Calculated properties

1. amorphous In-Ga-Zn oxide (In:Ga:Zn = 1:3:2), O atom (bonded to 3 Ga and 1 Zn; 2.85 Å from the defect) at interstitial H (charge -1; as H on metal; nearest metals Ga at 1.6 Å, Zn at 1.8 Å, Ga at 3.0 Å, Ga at 3.3 Å and Zn at 3.4 Å): HSE06 on r2SCAN geometries (remark: such values missed their lab check; a learned potential made the glass; usually not the lowest form at this charge) ¹⁷O quadrupole coupling constant (C_Q) 1.79 MHz